{"formula": "Sn4SSe7", "sg": "Cm", "case": "two-dimensional crystal, 1L", "xc": "PBEsol", "m_h* (harmonic average over directions) [mₑ]": 0.342}
{"formula": "Ir2Ni", "sg": "Immm", "case": "(110) facet, 13.0 Å thick", "xc": "HISS", "density of states within about 0.2 eV of the Fermi energy [states/eV per atom]": 0.635}
{"formula": "Nb2WCo9", "sg": "R3m", "xc": "PBEsol", "density of states within about 0.4 eV of the Fermi energy [states/eV per atom]": 0.959}
{"formula": "Ti5Ga2C3", "sg": "R-3m", "case": "Zn incorporated on the Ga sublattice (Zn_{Ga}), 1 of 8 replaced", "xc": "r2SCAN", "density of states within about 0.4 eV of the Fermi energy [states/eV per atom]": 0.349}
{"formula": "Ni2Ge", "sg": "P63/mmc", "case": "Cd substituting for Ge, 1 in 12", "xc": "vdW-DF2", "density of states within about 0.4 eV of the Fermi energy [states/eV per atom]": 0.566}
{"formula": "V4N3", "case": "(100)-oriented film, roughly 8 Å in thickness, outermost V sites occupied by Cr", "xc": "PBEsol+DMFT", "long-time d-shell moment in the paramagnet (maximum over sites) [μ_B]": 1.675, "largest instantaneous d-shell moment m_inst [μ_B]": 2.569, "quasiparticle mass renormalisation": 2.038}
{"formula": "ZrCuSiP", "sg": "P4/nmm", "xc": "PBEsol", "average volume per atom [Å³/atom]": 14.8}
{"formula": "ScPd9Ag2", "sg": "P4/mmm", "case": "Cd substituting for Ag, 1 in 8", "xc": "PBEsol", "substitution energy E_sub [eV]": -0.94}
{"formula": "LaPd2Au", "sg": "Pmma", "case": "(001) facet, 20.5 Å thick", "xc": "HISS", "remark": "doubtful: it includes the strain energy of another functional's geometry", "surface energy per unit area [J/m²]": 1.02}
{"formula": "Ga5As3Te3", "sg": "Pmm2", "case": "Cd substituting for Ga (next to 3 As and 1 Te), 1 in 15", "xc": "HSE06", "remark": "doubtful: it includes the strain energy of another functional's geometry", "substitution energy E_sub [eV]": 0.59}
{"formula": "half-Heusler TiPtGe", "sg": "F-43m", "case": "Mo incorporated on the Ge sublattice (Mo_{Ge}), 1 of 8 replaced", "xc": "r2SCAN", "unit-cell edge length a [angstrom]": 5.979, "mean distance between the dopant and its 4 nearest neighbours [angstrom]": 2.572, "per-atom volume change ΔV/V_0 [%]": 1.617}
{"formula": "NiV2Se6", "sg": "C2/m", "case": "Hf incorporated on the vanadium sublattice (Hf_{V}), 1 of 6 replaced", "xc": "LDA", "density of states within about 0.4 eV of the Fermi energy [states/eV per atom]": 0.394}